Computed values

Task: estimate the r²SCAN result for the (310) facet of Sr12RuGe3H6O4 (Im-3) (remark: may be polar).
Answer: surface energy 0.93 J m⁻²